DFT results

Sn4NiEr (Cmmm) by r2SCAN -> calculated density 8.48 g/cm³, ΔE vs. competing phases 61 meV atom⁻¹, density of states at the Fermi energy 0.37 per eV per atom
Tl6WO12 (R-3) by r2SCAN+rVV10 -> volume per atom 13.5 A^3/atom
Nd2Te4O11 (C2/c), (001) surface by r2SCAN (remark: may be polar) -> surface formation energy 0.88 J/m^2
Zr2Hf2O (C2/m) by PBEsol -> shear modulus of elasticity 66 GPa, Young's modulus E 171 GPa
AlFe2Sc6 (Immm) by r2SCAN -> width of the hyperbolic energy window 0.00 eV, CIELAB chroma 2, CIE L* 78.6, a* (CIE 1976 L*a*b*) 0.00, b* 2, smallest principal plasma frequency ħω_p 1.17 eV
TmCs3S3 (C2/m) by r2SCAN+rVV10 (remark: 4f moments left out) -> net magnetic moment μ 0.00 Bohr magnetons per atom
Cd4Pt4K3 (I-43m) by r2SCAN -> volume per atom 25.9 A^3/atom
Au2Pt2Mg7 (Imm2), (0 1 1) slab by r2SCAN -> surface formation energy 0.97 J/m^2
Bi8K2Se13 (C2/m) by HSE06 -> calculated electronic band gap 1.30 eV; vs measured: Bi8K2Se13 (β, P21/m): optical gap 0.54 eV (approximate value, optical)
ordered Mg0.5Cd0.5O (Pna2_1), temperature: 900, bands: hse06, carriers: electrons, doping: 19 by strained cells' stresses (r2SCAN) -> input longitudinal modulus for the AMSET calculation 159 GPa
Sc2SbS (R-3m) by the bands' velocities (r2SCAN, with PBEsol's spin-orbit correction) -> Drude plasma frequency from r2SCAN, SOC-corrected where applicable 3.85 eV
B1 yttrium(III) nitride by Boltzmann equation in r2SCAN -> wave-like tunneling fraction of the lattice thermal conductivity at room temperature from the Boltzmann transport equation with r2SCAN 0.74 %, max-to-min anisotropy ratio of the phonon thermal conductivity at room temperature from r²SCAN BTE calculations 1.00, lowest directional κ_L at room temperature (r2SCAN, phonon BTE) 21.22 W/(m K), average phonon linewidth-to-frequency ratio at room temperature from the Boltzmann transport equation with r2SCAN 1.77 %, direction-averaged lattice contribution to the thermal conductivity at room temperature from Boltzmann transport theory at the r2SCAN level 21.22 W/(m K)